{"compound": "Au2Mg8Ge", "space_group": "Immm", "method": "r²SCAN", "Au 5d partial density of states at the Fermi level per eV per Au atom": 0.026, "Ge 4s partial density of states at the Fermi level per eV per Ge atom": 0.031, "Ge 4p partial density of states at the Fermi level per eV per Ge atom": 0.45}
{"compound": "CoTi6Te2", "space_group": "P-62m", "method": "r²SCAN", "Ti 3d partial density of states at the Fermi level per eV per Ti atom": 0.97, "Co 3d partial density of states at the Fermi level per eV per Co atom": 0.55, "Te 5s partial density of states at the Fermi level per eV per Te atom": 0.006, "Te 5p partial density of states at the Fermi level per eV per Te atom": 0.028}
{"compound": "ZnCo5Ti6", "space_group": "Immm", "method": "r²SCAN", "Ti 3d partial density of states at the Fermi level per eV per Ti atom": 0.86, "Co 3d partial density of states at the Fermi level per eV per Co atom": 0.20, "Zn 3d partial density of states at the Fermi level per eV per Zn atom": 0.018}
{"compound": "Ni2Ge3", "space_group": "Pnma", "method": "r²SCAN", "Ni 3d partial density of states at the Fermi level per eV per Ni atom": 0.19, "Ge 4s partial density of states at the Fermi level per eV per Ge atom": 0.030, "Ge 4p partial density of states at the Fermi level per eV per Ge atom": 0.17}
{"compound": "Ir4Zn2SnGe", "space_group": "P4/mmm", "method": "r²SCAN", "Ir 5d partial density of states at the Fermi level per eV per Ir atom": 0.39, "Zn 3d partial density of states at the Fermi level per eV per Zn atom": 0.013, "Sn 5s partial density of states at the Fermi level per eV per Sn atom": 0.071, "Sn 5p partial density of states at the Fermi level per eV per Sn atom": 0.15, "Ge 4s partial density of states at the Fermi level per eV per Ge atom": 0.077, "Ge 4p partial density of states at the Fermi level per eV per Ge atom": 0.14}
{"compound": "CuZr2C", "space_group": "Cmcm", "method": "r²SCAN", "Zr 4d partial density of states at the Fermi level per eV per Zr atom": 0.85, "Cu 3d partial density of states at the Fermi level per eV per Cu atom": 0.098, "C 2p partial density of states at the Fermi level per eV per C atom": 0.13}
{"compound": "Au4MnTi", "space_group": "P4/mmm", "method": "r²SCAN", "Ti 3d partial density of states at the Fermi level per eV per Ti atom": 1.42, "Mn 3d partial density of states at the Fermi level per eV per Mn atom": 0.13, "Au 5d partial density of states at the Fermi level per eV per Au atom": 0.062}
{"compound": "Zn2PdCa2P3", "space_group": "P6_3/mmc", "method": "r²SCAN", "Ca 3d partial density of states at the Fermi level per eV per Ca atom": 0.10, "Pd 4d partial density of states at the Fermi level per eV per Pd atom": 0.41, "Zn 3d partial density of states at the Fermi level per eV per Zn atom": 0.001, "P 3p partial density of states at the Fermi level per eV per P atom": 0.22}
{"compound": "Sc2La2Ge2H", "space_group": "I4/mmm", "method": "r²SCAN", "La 5d partial density of states at the Fermi level per eV per La atom": 0.55, "La 4f partial density of states at the Fermi level per eV per La atom": 0.052, "Sc 3d partial density of states at the Fermi level per eV per Sc atom": 0.90, "Ge 4s partial density of states at the Fermi level per eV per Ge atom": 0.004, "Ge 4p partial density of states at the Fermi level per eV per Ge atom": 0.083, "H 1s partial density of states at the Fermi level per eV per H atom": 0.004}
{"compound": "Mg3Bi", "space_group": "P63/mmc", "method": "r²SCAN", "Bi 6s partial density of states at the Fermi level per eV per Bi atom": 0.029, "Bi 6p partial density of states at the Fermi level per eV per Bi atom": 0.29}
{"compound": "Co2AuS4", "space_group": "Fd-3m", "method": "r²SCAN", "Co 3d partial density of states at the Fermi level per eV per Co atom": 0.52, "Au 5d partial density of states at the Fermi level per eV per Au atom": 0.37, "S 3p partial density of states at the Fermi level per eV per S atom": 0.42}
{"compound": "Pt2RuY5", "space_group": "Pbam", "method": "r²SCAN", "Y 4d partial density of states at the Fermi level per eV per Y atom": 0.65, "Ru 4d partial density of states at the Fermi level per eV per Ru atom": 0.11, "Pt 5d partial density of states at the Fermi level per eV per Pt atom": 0.11}
{"compound": "AlTaZr2", "space_group": "P4/mmm", "method": "r²SCAN", "Zr 4d partial density of states at the Fermi level per eV per Zr atom": 0.85, "Ta 5d partial density of states at the Fermi level per eV per Ta atom": 1.51, "Al 3p partial density of states at the Fermi level per eV per Al atom": 0.55}
{"compound": "Ag5MgLa6", "space_group": "Immm", "method": "r²SCAN", "La 5d partial density of states at the Fermi level per eV per La atom": 1.15, "La 4f partial density of states at the Fermi level per eV per La atom": 0.11, "Ag 4d partial density of states at the Fermi level per eV per Ag atom": 0.072}
{"compound": "Sn6Au5Ag", "space_group": "C2/m", "method": "r²SCAN", "Ag 4d partial density of states at the Fermi level per eV per Ag atom": 0.054, "Au 5d partial density of states at the Fermi level per eV per Au atom": 0.083, "Sn 5s partial density of states at the Fermi level per eV per Sn atom": 0.074, "Sn 5p partial density of states at the Fermi level per eV per Sn atom": 0.50}
{"compound": "PaNa2I8", "space_group": "C2/m", "method": "r2SCAN+rVV10", "Pa 6d partial density of states at the Fermi level per eV per Pa atom": 0.00, "Pa 5f partial density of states at the Fermi level per eV per Pa atom": 0.17, "I 5p partial density of states at the Fermi level per eV per I atom": 0.041}
{"compound": "CrGeON", "space_group": "P4/nmm", "method": "r2SCAN+rVV10", "Cr 3d partial density of states at the Fermi level per eV per Cr atom": 0.42, "Ge 4s partial density of states at the Fermi level per eV per Ge atom": 0.023, "Ge 4p partial density of states at the Fermi level per eV per Ge atom": 0.009, "O 2p partial density of states at the Fermi level per eV per O atom": 0.014, "N 2p partial density of states at the Fermi level per eV per N atom": 0.16}
{"compound": "Ti4InC3", "space_group": "P63/mmc", "method": "r²SCAN", "Ti 3d partial density of states at the Fermi level per eV per Ti atom": 0.44, "In 5s partial density of states at the Fermi level per eV per In atom": 0.032, "In 5p partial density of states at the Fermi level per eV per In atom": 0.14, "C 2p partial density of states at the Fermi level per eV per C atom": 0.031}
{"compound": "Na4CdTl3", "space_group": "P-4m2", "method": "r²SCAN", "Cd 4d partial density of states at the Fermi level per eV per Cd atom": 0.006, "Tl 6s partial density of states at the Fermi level per eV per Tl atom": 0.023, "Tl 6p partial density of states at the Fermi level per eV per Tl atom": 0.52}
{"compound": "FeTa2S5", "space_group": "Cmcm", "method": "r2SCAN+rVV10", "Fe 3d partial density of states at the Fermi level per eV per Fe atom": 0.28, "Ta 5d partial density of states at the Fermi level per eV per Ta atom": 0.13, "S 3p partial density of states at the Fermi level per eV per S atom": 0.039}
{"compound": "WNb6Ta5", "space_group": "Immm", "method": "r²SCAN", "Ta 5d partial density of states at the Fermi level per eV per Ta atom": 1.07, "Nb 4d partial density of states at the Fermi level per eV per Nb atom": 1.05, "W 5d partial density of states at the Fermi level per eV per W atom": 0.65}
{"compound": "Ga3SrBa3", "space_group": "P6_3/mmc", "method": "r²SCAN", "Ba 5d partial density of states at the Fermi level per eV per Ba atom": 0.68, "Sr 4d partial density of states at the Fermi level per eV per Sr atom": 0.33, "Ga 4s partial density of states at the Fermi level per eV per Ga atom": 0.013, "Ga 4p partial density of states at the Fermi level per eV per Ga atom": 0.41}
{"compound": "Ag2Zn5Al", "space_group": "Pbam", "method": "r²SCAN", "Ag 4d partial density of states at the Fermi level per eV per Ag atom": 0.066, "Zn 3d partial density of states at the Fermi level per eV per Zn atom": 0.008, "Al 3p partial density of states at the Fermi level per eV per Al atom": 0.33}
{"compound": "TiV2Mn3", "space_group": "P4/mmm", "method": "r²SCAN", "Ti 3d partial density of states at the Fermi level per eV per Ti atom": 0.56, "V 3d partial density of states at the Fermi level per eV per V atom": 0.29, "Mn 3d partial density of states at the Fermi level per eV per Mn atom": 0.46}